{"compound": "Lu2SnO4", "space_group": "No. 14", "method": "r2SCAN+rVV10", "net magnetic moment μ [μB/atom]": 0.00}
{"compound": "lithium ozonide", "space_group": "No. 63", "method": "r2SCAN+rVV10", "net magnetic moment μ [μB/atom]": 0.00}
{"compound": "HgZn3Se4", "space_group": "No. 121", "method": "r2SCAN+rVV10", "net magnetic moment μ [μB/atom]": 0.00}
{"compound": "CoMoTeO6", "space_group": "No. 18", "method": "r2SCAN+U+rVV10", "net magnetic moment μ [μB/atom]": 0.00}
{"compound": "CuIn3Si2", "space_group": "No. 12", "method": "DFT (r2SCAN)", "net magnetic moment μ [μB/atom]": 0.00}
{"compound": "cadmium germanium arsenide", "space_group": "No. 115", "method": "DFT (r2SCAN)", "net magnetic moment μ [μB/atom]": 0.00}
{"compound": "FeRh3PdAl5", "space_group": "No. 99", "method": "DFT (r2SCAN)", "net magnetic moment μ [μB/atom]": 0.00}
{"compound": "ThPH", "space_group": "No. 194", "method": "DFT (LDA)", "net magnetic moment μ [μB/atom]": 0.00}
{"compound": "Mg2Pd3Ti2O12", "space_group": "No. 2", "method": "r2SCAN+U", "net magnetic moment μ [μB/atom]": 0.00}
{"compound": "InGaV2O6", "space_group": "No. 2", "method": "r2SCAN+U", "net magnetic moment μ [μB/atom]": 0.00}
{"compound": "Si2CO6", "space_group": "No. 74", "method": "DFT (r2SCAN)", "net magnetic moment μ [μB/atom]": 0.00}
{"compound": "Mn2FeCo", "space_group": "No. 99", "method": "DFT (r2SCAN)", "net magnetic moment μ [μB/atom]": 0.00}
{"compound": "MnIrGa", "space_group": "No. 194", "method": "DFT (r2SCAN)", "net magnetic moment μ [μB/atom]": 0.00}
{"compound": "MgCu2As2", "space_group": "No. 164", "method": "r2SCAN+rVV10", "net magnetic moment μ [μB/atom]": 0.00}
{"compound": "MgSbTe", "space_group": "Pm", "method": "r2SCAN+rVV10", "net magnetic moment μ [μB/atom]": 0.00}
{"compound": "molybdenum trisulphide", "space_group": "No. 164", "method": "r2SCAN+rVV10", "net magnetic moment μ [μB/atom]": 0.00}
{"compound": "MoMnIr6", "space_group": "No. 187", "method": "r2SCAN+rVV10", "net magnetic moment μ [μB/atom]": 0.00}
{"compound": "MnFeVO5", "space_group": "Cmc21", "method": "r2SCAN+U", "net magnetic moment μ [μB/atom]": 0.00}
{"compound": "Cu2ZnSnO4", "space_group": "No. 4", "method": "r2SCAN+rVV10", "net magnetic moment μ [μB/atom]": 0.00}
{"compound": "LaNbO", "space_group": "No. 129", "method": "DFT (r2SCAN)", "net magnetic moment μ [μB/atom]": 0.00}
{"compound": "YSiB", "space_group": "No. 187", "method": "DFT (r2SCAN)", "net magnetic moment μ [μB/atom]": 0.00}
{"compound": "AgSc2O2(PO4)", "space_group": "No. 19", "method": "r2SCAN+rVV10", "net magnetic moment μ [μB/atom]": 0.00}
{"compound": "Pt3InAs5", "space_group": "P-3", "method": "r2SCAN+rVV10", "net magnetic moment μ [μB/atom]": 0.00}
{"compound": "MnFeO3", "space_group": "No. 146", "method": "DFT (r2SCAN)", "net magnetic moment μ [μB/atom]": 0.30}
{"compound": "Ti8Co2ZnC8", "space_group": "I4/mmm", "method": "DFT (r2SCAN)", "net magnetic moment μ [μB/atom]": 0.00}
{"compound": "Y2CuFeO5", "space_group": "Pmn21", "method": "r2SCAN+U", "net magnetic moment μ [μB/atom]": 0.00}
{"compound": "YAl3N4", "space_group": "No. 186", "method": "DFT (r2SCAN)", "net magnetic moment μ [μB/atom]": 0.00}
{"compound": "scandium dihydrogen phosphate", "space_group": "No. 161", "method": "r2SCAN+rVV10", "net magnetic moment μ [μB/atom]": 0.00}
{"compound": "titanium mononitride", "space_group": "No. 194", "method": "DFT (r2SCAN)", "net magnetic moment μ [μB/atom]": 0.00}
{"compound": "Li4HfF8", "space_group": "No. 62", "method": "DFT (r2SCAN)", "net magnetic moment μ [μB/atom]": 0.00}
{"compound": "Sr4Ni2O7", "space_group": "No. 14", "method": "r2SCAN+U", "remark": "the magnetic order is undecided", "net magnetic moment μ [μB/atom]": 0.15}
{"compound": "Ni6Ir", "space_group": "C2/m", "method": "DFT (r2SCAN)", "net magnetic moment μ [μB/atom]": 0.76}